DFT results

When gaseous ScEt2(NH2)⁻ (doublet, rearranged, anion of: amidodiethylscandium) is calculated with ωB97X-D3(BJ), the shortest scandium–carbon distance is 2.246 Å and the d(Sc–N) is 2.038 Å.